DFT results

Compound, Symmetry, Case, Theory, Frequency below which heat is carried (50%) [cm-1], Frequency below which heat is carried (90%) [cm-1]
FeTi2O2(PO4)2, P21/c, at 600 K, r2SCAN+U, 78, 674
CsFe2S3, Cmcm, at 600 K, r2SCAN+rVV10, 49, 179
MgGe(BO₃)₂, R3̄, calculated at 600 K, r2SCAN, 134, 338
CaAl₂S₄, Cccm, calculated at 300 K, r2SCAN, 84, 284
pyrochlore Nd₂Pt₂O₇, -, calculated at 600 K, r2SCAN, 48, 180
antiperovskite Mn4N, Pm-3m, at 600 K, r2SCAN, 120, 205
Ni3P-type Ta₃Ge, -, calculated at 600 K, r2SCAN, 43, 94
CmCl3, P63/m, at 600 K, r2SCAN, 37, 161